Simulation summary

Crystal; Symmetry; System; experimental value; Method; Remark; Highest Γ-point phonon frequency [cm-1]
Se2 Te6 Ti1 Zr3; P2/m, no. 10; biaxially strained by +1% in the (001) plane; -; rVV10; without LO-TO splitting; 224
C4 Hf3 Ti1; Pm3̄m, no. 221; -; -; GGA-PBEsol; without LO-TO splitting; 605
Al4 N2 P1 Sb1; P4̄m2, no. 115; -; -; HSE06 hybrid DFT; without LO-TO splitting; 646
white tin (Sn); -; [100] axis strained by +1.5%, remaining dimensions unchanged; Sn (β-Sn, I41/amd): highest zone-centre phonon = 126.6 cm⁻¹ (Γ5 mode, zero-pressure value of fit to pressure data, Raman spectroscopy); optB88-vdW; without LO-TO splitting; 99